Au3Cd4 [Immm]
functional: PET-OMat-S (machine-learned potential)
remark: without LO-TO splitting
highest optical phonon frequency at Γ: 145 cm-1